Calculated properties

ωB97M-V/SMD//B3LYP-D4 predicts that the second reaction intermediate for Si–N bond cleavage by HF in the silicon nitride cluster model Si(NH2)3-NHSi(NH2)3 in aqueous solution (3 further explicit waters, etchant at 1 mol/L, associative path; at this point: adduct) has a Si(central)–N(leaving) Wiberg index of 0.53, an IAO partial charge of the central Si of 1.77 e, an IAO charge q(N) of the leaving atom of -0.99 e and a Si-F Wiberg bond order (new bond) of 0.48.

ωB97M-V/SMD//B3LYP-D4 gives the fifth transition state in the aqueous cleavage of the Si-N bond of Si(NH2)2F-NHSiH3 (a cluster model of silicon nitride) by H3PO4 (2 further explicit waters, etchant at 1 mol/L, associative path; at this point: H transfer) a Si(central)–N(leaving) Wiberg index of 0.57, an IAO partial charge of the central Si of 1.79 e and an IAO charge q(N) of the leaving atom of -1.09 e.

ωB97M-V/SMD//B3LYP-D4 predicts that the first activated complex formed as H3PO4 breaks the Si–N bond of Si(OH)3–NHSiF3 (a cluster mimicking silicon nitride) in aqueous medium (3 further explicit waters, etchant at 1 mol/L, associative path; at this point: Si-O forms) has a Si(central)–N(leaving) Wiberg index of 0.71, an IAO partial charge of the central Si of 1.87 e, an IAO charge q(N) of the leaving atom of -1.22 e and a Wiberg bond order (WBO) of the forming silicon–oxygen bond of 0.24.

ωB97M-V/SMD//B3LYP-D4 predicts that TS3 for Si–N cleavage in Si(NHSiH3)2(NH2)-NHSiH3 (Si3N4 cluster model) by HF in water (3 further explicit waters, etchant at 1 mol/L, associative path; at this point: Si-N breaks) has a Si(central)–N(leaving) Wiberg index of 0.17, an IAO partial charge of the central Si of 1.80 e and an IAO charge q(N) of the leaving atom of -0.98 e.

ωB97M-V/SMD//B3LYP-D4 gives the third transition state in the aqueous cleavage of the Si-N bond of Si(NH2)2F-NHSiH3 (a cluster model of silicon nitride) by OH⁻ (1 further explicit water, etchant at 1 mol/L, associative path; at this point: Si-N breaks and H transfer) a Si(central)–N(leaving) Wiberg index of 0.22, an IAO partial charge of the central Si of 1.82 e and an IAO charge q(N) of the leaving atom of -1.00 e.

ωB97M-V/SMD//B3LYP-D4 predicts that the third intermediate in the aqueous cleavage of the Si-N bond of Si(CH3)(NH2)2-NHSiH3 (a cluster model of SiCN) by water (3 further explicit waters, in pure water, associative path; at this point: adduct) has a Si(central)–N(leaving) Wiberg index of 0.34, an IAO partial charge of the central Si of 1.66 e, an IAO charge q(N) of the leaving atom of -0.94 e and a Si-O Wiberg bond order (new bond) of 0.90.

ωB97M-V/SMD//B3LYP-D4 predicts that the third intermediate in the aqueous cleavage of the Si-N bond of Si(NHSiH3)2F-NHSiH3 (a cluster model of silicon nitride) by NH2OH (by its O) (3 further explicit waters, etchant at 1 mol/L, associative path; at this point: adduct) has a Si(central)–N(leaving) Wiberg index of 0.43, an IAO partial charge of the central Si of 1.78 e, an IAO charge q(N) of the leaving atom of -0.94 e and a Si-O Wiberg bond order (new bond) of 0.64.

ωB97M-V/SMD//B3LYP-D4 predicts that the third intermediate in the aqueous cleavage of the Si-N bond of Si(NH2)3-N(SiH3)2 (a cluster model of silicon nitride) by HF with H3O⁺ (3 further explicit waters, etchant at 1 mol/L, its parts already together, associative path; at this point: adduct) has a Si(central)–N(leaving) Wiberg index of 0.74, an IAO partial charge of the central Si of 1.76 e, an IAO charge q(N) of the leaving atom of -1.34 e and a Si-O Wiberg bond order (new bond) of 0.81.

ωB97M-V/SMD//B3LYP-D4 predicts that the first intermediate in the aqueous cleavage of the Si-N bond of SiF3-NHSiH3 (a cluster model of silicon nitride) by OH⁻ with N(CH3)4⁺ (3 further explicit waters, etchant at 1 mol/L, its parts already together, associative path; at this point: adduct) has a Si(central)–N(leaving) Wiberg index of 0.74, an IAO partial charge of the central Si of 1.95 e, an IAO charge q(N) of the leaving atom of -1.19 e and a Si-O Wiberg bond order (new bond) of 0.69.

ωB97M-V/SMD//B3LYP-D4 gives aqueous Si(CH3)3-NHSiH3 (before any attack on the bond shown by the dash) a Si(central)–N(leaving) Wiberg index of 0.78, an IAO partial charge of the central Si of 1.53 e, an IAO charge q(N) of the leaving atom of -1.18 e, a HOMO energy level (E_HOMO) of -9.234 eV and an energy of the lowest unoccupied molecular orbital (which may be diffuse) of 1.017 eV.

ωB97M-V/SMD//B3LYP-D4 gives the first intermediate in the aqueous cleavage of the Si-N bond of Si(NH2)2F-NHSiH3 (a cluster model of silicon nitride) by water (6 further explicit waters, in pure water, associative path; at this point: adduct) a Si(central)–N(leaving) Wiberg index of 0.75, an IAO partial charge of the central Si of 1.80 e, an IAO charge q(N) of the leaving atom of -1.19 e and a Si-O Wiberg bond order (new bond) of 0.37.

ωB97M-V/SMD//B3LYP-D4 gives the first transition state in the aqueous cleavage of the Si-N bond of Si(NHSiH3)3-NH2 (a cluster model of silicon nitride) by HF2⁻ with NH4⁺ (3 further explicit waters, etchant at 1 mol/L, its parts already together, associative path; at this point: Si-F forms) a Si(central)–N(leaving) Wiberg index of 0.56, an IAO partial charge of the central Si of 1.75 e, an IAO charge q(N) of the leaving atom of -0.79 e and a Wiberg bond order (WBO) of the forming silicon–fluorine bond of 0.15.

ωB97M-V/SMD//B3LYP-D4 gives the third transition state in the aqueous cleavage of the Si-N bond of Si(CH3)(NH2)2-NHSiH3 (a cluster model of SiCN) by acid hydrolysis with H3O⁺ (3 further explicit waters, etchant at 1 mol/L, associative path; at this point: H transfer) a Si(central)–N(leaving) Wiberg index of 0.64, an IAO partial charge of the central Si of 1.66 e and an IAO charge q(N) of the leaving atom of -1.07 e.

ωB97M-V/SMD//B3LYP-D4 gives intermediate 1 for Si-N cleavage of Si(NH2)2F-NHSiH3 (Si3N4 cluster model) by HF in aqueous solution (3 further explicit waters, etchant at 1 mol/L, associative path; at this point: adduct) a Si(central)–N(leaving) Wiberg index of 0.77, an IAO partial charge of the central Si of 1.86 e and an IAO charge q(N) of the leaving atom of -1.19 e.

ωB97M-V/SMD//B3LYP-D4 predicts that the first transition state for cleavage of the Si-N bond in the silicon nitride cluster model Si(NH2)3-NHSi(OH)3 by aqueous OH⁻ (3 further explicit waters, etchant at 1 mol/L, associative path; at this point: Si-O forms and H transfer) has a Si(central)–N(leaving) Wiberg index of 0.75, an IAO partial charge of the central Si of 1.70 e, an IAO charge q(N) of the leaving atom of -1.21 e and a Wiberg bond order (WBO) of the forming silicon–oxygen bond of 0.31.

ωB97M-V/SMD//B3LYP-D4 predicts that the first intermediate in the aqueous cleavage of the Si-N bond of SiF3-NHSiH3 (a cluster model of silicon nitride) by F⁻ with NH4⁺ (3 further explicit waters, etchant at 1 mol/L, its parts already together, associative path; at this point: adduct) has a Si(central)–N(leaving) Wiberg index of 0.76, an IAO partial charge of the central Si of 2.00 e and an IAO charge q(N) of the leaving atom of -1.19 e.

ωB97M-V/SMD//B3LYP-D4 predicts that the third intermediate in the aqueous cleavage of the Si-N bond of Si(NH2)2(OH)-NHSiH3 (a cluster model of silicon nitride) by HF with HCl (3 further explicit waters, etchant at 1 mol/L, its parts already together, associative path; at this point: adduct) has a Si(central)–N(leaving) Wiberg index of 0.62, an IAO partial charge of the central Si of 1.80 e, an IAO charge q(N) of the leaving atom of -1.17 e and a Si-F Wiberg bond order (new bond) of 0.49.

ωB97M-V/SMD//B3LYP-D4 predicts that the third intermediate in the aqueous cleavage of the Si-N bond of Si(NH2)3-N(SiH3)2 (a cluster model of silicon nitride) by water (helped by H2PO4⁻) (3 further explicit waters, etchant at 1 mol/L, associative path; at this point: adduct) has a Si(central)–N(leaving) Wiberg index of 0.33, an IAO partial charge of the central Si of 1.72 e, an IAO charge q(N) of the leaving atom of -1.10 e and a Si-O Wiberg bond order (new bond) of 0.69.

ωB97M-V/SMD//B3LYP-D4 predicts that the first transition state in the aqueous cleavage of the Si-N bond of SiF3-N(SiH3)2 (a cluster model of silicon nitride) by HF with H3O⁺ (3 further explicit waters, etchant at 1 mol/L, its parts already together, associative path; at this point: Si-F forms and H transfer) has a Si(central)–N(leaving) Wiberg index of 0.81, an IAO partial charge of the central Si of 2.03 e, an IAO charge q(N) of the leaving atom of -1.35 e and a Wiberg bond order (WBO) of the forming silicon–fluorine bond of 0.14.

ωB97M-V/SMD//B3LYP-D4 gives the first transition state in the aqueous cleavage of the Si-N bond of Si(NH2)2F-NHSiH3 (a cluster model of silicon nitride) by HF with H3O⁺ (3 further explicit waters, etchant at 1 mol/L, its parts already together, associative path; at this point: Si-F forms and 3 H transfers) a Si(central)–N(leaving) Wiberg index of 0.84, an IAO partial charge of the central Si of 1.88 e, an IAO charge q(N) of the leaving atom of -1.19 e and a Wiberg bond order (WBO) of the forming silicon–fluorine bond of 0.12.

ωB97M-V/SMD//B3LYP-D4 predicts that the first transition state in the aqueous cleavage of the Si-N bond of Si(OH)3-NHSi(OH)3 (a cluster model of silicon nitride) by HF with H3O⁺ (3 further explicit waters, etchant at 1 mol/L, its parts already together, associative path; at this point: Si-F forms and 2 H transfers) has a Si(central)–N(leaving) Wiberg index of 0.49, an IAO partial charge of the central Si of 1.90 e, an IAO charge q(N) of the leaving atom of -0.97 e and a Wiberg bond order (WBO) of the forming silicon–fluorine bond of 0.20.

ωB97M-V/SMD//B3LYP-D4 predicts that the 2nd Si-N scission intermediate (Si nitride model cluster: Si(NH2)F2-NHSiH3, etching species: OH⁻, solvent: water) (3 further explicit waters, etchant at 1 mol/L, associative path; at this point: adduct) has a Si(central)–N(leaving) Wiberg index of 0.39, an IAO partial charge of the central Si of 1.89 e, an IAO charge q(N) of the leaving atom of -0.96 e and a Si-O Wiberg bond order (new bond) of 0.77.

ωB97M-V/SMD//B3LYP-D4 gives the first transition state in the aqueous cleavage of the Si-N bond of Si(NH2)2(OH)-NHSiH3 (a cluster model of silicon nitride) by OH⁻ (1 further explicit water, etchant at 1 mol/L, associative path; at this point: Si-O forms) a Si(central)–N(leaving) Wiberg index of 0.72, an IAO partial charge of the central Si of 1.75 e, an IAO charge q(N) of the leaving atom of -1.20 e and a Wiberg bond order (WBO) of the forming silicon–oxygen bond of 0.20.

ωB97M-V/SMD//B3LYP-D4 gives intermediate 1 for Si-N cleavage of Si(NH2)F2-N(SiH3)2 (Si3N4 cluster model) by H3PO4 in aqueous solution (3 further explicit waters, etchant at 1 mol/L, associative path; at this point: adduct) a Si(central)–N(leaving) Wiberg index of 0.74, an IAO partial charge of the central Si of 1.85 e, an IAO charge q(N) of the leaving atom of -1.32 e and a Si-O Wiberg bond order (new bond) of 0.59.